First-principles data

When TaTiCo in Ima2 is calculated with WC, the density of states within about 0.4 eV of the Fermi energy is 1.196 states/eV per atom.
When Y3Rh2Ag in P4/mmm is calculated with r²SCAN (remark: without LO-TO splitting), the highest-frequency Γ mode without LO–TO splitting is 189 cm-1.